Task: estimate the r²SCAN result for LiSbO3 (Pnma).
Answer: formation energy -1.81 eV/atom

Q: What does r2SCAN+rVV10 give for the Hf-Al compound Hf4Al3 (P6/mmm)?
A: The formation energy is -0.45 eV/atom.

Q: What does HSE06+D3 give for alpha-CrO(OH) (R3m)?
A: The formation energy is -1.91 eV/atom.
As measured, Cr2O3(H2O) (phase not stated) has a formation enthalpy of -358 kcal/mol (298 K).

Q: What does r2SCAN+D4 give for ThSbTe (Immm)?
A: The formation energy is -1.18 eV/atom.